crystal; symmetry; system; method; remark; result
TaW3S5Se3; Pm; neutral S vacancy (VS) (site 2 of 5), cell size N_atoms = 24; r²SCAN+D3(BJ); -; density of states within about 0.4 eV of the Fermi level 0.263 states/eV per atom
PtAg5; P4/mmm; neutral Pt vacancy, 24-atom cell; HSE12s; -; density of states within about 0.4 eV of the Fermi level 0.262 states/eV per atom
ε-dititanium nitride; P42/mnm; Ce-for-Ti substitution (CeTi), x_Ce = 12.5%; HSE12s; -; density of states within about 0.4 eV of the Fermi level 0.456 states/eV per atom
triiron tetraoxide; I41/amd; Bi-for-Fe substitution (BiFe) (4-fold site), 1/12 substitution; mBEEF; -; "density of states within about 0.4 eV of the Fermi level 0.481 states/eV per atom; spin polarisation near the Fermi level -99.55 %; net spin moment of the cell 51 μB; largest spin moment on one atom 4.059 μB"
TiMoS2Te2; P-6m2; -; vdW-DF-cx; -; density of states within about 0.4 eV of the Fermi level 0.616 states/eV per atom
Pd9Sn2Bi; P4/mmm; Al substituting for Sn, 1 in 4; HSE06; doubtful: the average over energy may be far from the value at the Fermi level itself, and can even change the other way; density of states within about 0.4 eV of the Fermi level 0.167 states/eV per atom
Hf2TaS4Te2; P3m1; -; HSE06+D3(BJ); -; density of states within about 0.4 eV of the Fermi level 0.303 states/eV per atom
BaCaIrZn6; P3m1; -; HSE06; -; density of states within about 0.4 eV of the Fermi level 0.377 states/eV per atom
Ti4AgC3; P63/mmc; Au-for-Ag substitution (AuAg), x_Au = 25%; HSE06; -; density of states within about 0.4 eV of the Fermi level 0.309 states/eV per atom
Ag3Cu4; R3; Li-for-Cu substitution (LiCu) (site 1 of 2), x_Li = 12.5%; r2SCAN; -; density of states within about 0.4 eV of the Fermi level 0.277 states/eV per atom
α′-Ag3In; -; Ti-for-In substitution (TiIn), 1/8 substitution; HSE06; -; density of states within about 0.4 eV of the Fermi level 0.289 states/eV per atom
Hf2Sb; I4/mmm; Bi-for-Sb substitution (BiSb), 1/16 substitution; r2SCAN; -; density of states within about 0.4 eV of the Fermi level 0.669 states/eV per atom